Simulation summary

zinc blende gallium phosphide [#216], Mg$_{Ga}$–Zn$_{Ga}$ pair, charge -1, spin 1/2, about Cs symmetry, nucleus: P with 3 Ga at 2.34 to 2.36 Å and 1 Zn at 2.40 Å, 3.68 Å from the atom with the most spin by PBEsol on HSE06 geometries (remark: probably depends on the cell's size; the isotropic part lacks core polarization; in a test radical the isotropic part was over 25% off the all-electron value) → isotropic ³¹P hyperfine coupling a 63.0 MHz, axial ³¹P hyperfine coupling b (A∥ = a + 2b) 38.1 MHz
zinc blende indium phosphide [#216], Mg$_{In}$–V$_{P}$ pair, charge +1, spin 1/2, about C3v symmetry, nucleus: P with 4 In at 2.52 to 2.59 Å, 2.52 Å from the atom with the most spin, mean of 6 alike by HSE (remark: this charge is never the stable one; the isotropic part lacks core polarization) → isotropic ³¹P hyperfine coupling a 12.2 MHz, axial ³¹P hyperfine coupling b (A∥ = a + 2b) 5.19 MHz